Compound	Symmetry	Case	measured	Functional	Calculated energy gap [eV]
NbSSe	No. 187	ordered P-6m2 structure with 5% unlike-atom pairs	-	LDA	0.00
BiSbTe₃	-	isolated sheet, biaxial strain ε_∥ = +1.5%	-	WC	0.69
seifertite (SiO₂)	-	-	SiO2 (amorphous): band gap 8.9 eV (approximate)	r²SCAN0	8.69
NaCl-type CaS	-	-	band gap 4.41 eV	PBE0	4.52
Ga₄S₃Te₃	No. 71	P = 2 GPa	-	LDA	0.00
CaPbPt3O8	R3m	+1.5% uniaxial strain along [11-20]	-	LDA	0.23
TiNi	No. 129	-	TiNi (austenite, Pm-3m): band gap 0 eV (metallic, no gap)	PBE	0.00
Pt2SSe3	P-3m1	P-3m1 order with 12% unlike pairs	-	PBE	0.00